First-principles data

AgHfO(PO4) (C2/c) | r²SCAN | field gradient Vzz (Ag): -12.4 ×10²¹ V/m² | field gradient's asymmetry (Ag): 0.51 | field gradient Vzz (Hf): -42.8 ×10²¹ V/m² | field gradient's asymmetry (Hf): 0.52 | quadrupole coupling size (Hf): 3487 MHz | highest NQR line (Hf): 726 MHz